- YTaN2 in P63/mmc: MACE-MPA-0 (machine-learned potential) mean atomic volume 12.0 Å^3/atom
- TiNbC in P-3m1, 2 + 2 superlattice: r2SCAN+SOC (remark: doubtful: it includes the strain energy of another functional's geometry) E_form -0.68 eV atom⁻¹
- ZnMgSr2P2F2 in P2_1/m, 2:2 superlattice: DFT-HSE06 average distance from Mg to its 4 nearest neighbors 2.551 angstrom, average distance from Zn to its 4 nearest neighbors 2.515 angstrom
- Ga2BiSb (gallium bismuth antimonide) in P-4m2, 3:3 superlattice: DFT-r2SCAN mass density 6.414 g cm⁻³, average nearest-neighbour interatomic distance 2.699 angstrom, lattice parameter along the a axis 4.419 angstrom, c-axis length 18.70 angstrom, average distance from Sb to its 4 nearest neighbors 2.676 angstrom, average distance from Bi to its 4 nearest neighbors 2.732 angstrom
- KNaNb2O6 in P4mm, 1 + 1 superlattice: DD-RSH-CAM onset of the high-absorption region (α ≥ 10/μm) 4.962 eV, reflectance R at λ = 589 nm 12.46 %, n at 589 nm 2.091, optical extinction coefficient at a wavelength of 589 nm 0.000, n at 193 nm 2.771, optical extinction coefficient at a wavelength of 193 nm 1.028; vs experiment: Na0.5K0.5NbO3 (alloy, Amm2): refractive index = 2.247 (film, at 670 nm, in the basal plane, 298 K, waveguide refractometry)
- Mn-Rh-Co-Al compound MnRhCoAl in F-43m: DFT-HSE06 calculated E_gap 0.00 eV
- Ta4V2FeRu in P4/mmm, 2 + 2 superlattice: DFT-PBEsol mean atomic volume 14.9 Å^3/atom
- Yb2PdPtSb2 (ytterbium palladium platinum antimonide) in Pmn2_1, 2:2 superlattice: DFT-HSE06 density of states within about 0.4 eV of the Fermi energy 1.138 states/eV per atom
- Sn2Ge2SeSTe2 in Pm: r2SCAN+rVV10 directional harmonic mean hole mass ⟨1/mh*⟩⁻¹ 0.269 m_0
- TiCr2Te2Se2 in P2_1/m, 2:2 superlattice: DFT-PBEsol calculated E_gap 0.00 eV
- NbSeSH in R3m, 1:1 superlattice: SevenNet-0+D3(BJ) (machine-learned potential) elastic constant C44 6.22 GPa, Γ-point frequency of the computational cell's topmost phonon branch 1058 cm^-1, Hill-averaged Poisson ratio 0.374
- Ga2PAs in Cm: AM05 E_form -0.35 eV atom⁻¹
- IrGe (iridium germanide) in P6_3/mmc: DFT-r2SCAN density of states within about 0.4 eV of the Fermi energy 0.334 states/eV per atom
- Ta2Zr2SeSTe6 in P3m1, 1:1 superlattice: OFR2 density of states within about 0.4 eV of the Fermi energy 0.444 states/eV per atom
- Mg2Cd2CoCu3 in P4/mmm, 2 + 2 superlattice: DFT-HSE06 calculated E_gap 0.00 eV
- Zr-Ta-Fe-Co compound Zr2Ta2FeCo in P422, 2:2 superlattice: DFT-r2SCAN density of states within about 0.4 eV of the Fermi energy 1.084 states/eV per atom